CaO2 in Pna21, (100) surface, 7.0 Å film / r2SCAN / EA 1.30 eV
ilmenite-type zinc tin trioxide, carbon incorporated on the zinc sublattice (CZn), substituted fraction x = 1/8 / PET-OMAD-S (machine-learned potential) / ΔE_sub 4.57 eV